QSGW predicts that Au3Rb3As2 (R-3m) has a minimum direct band gap (QSGW) of 2.67 eV.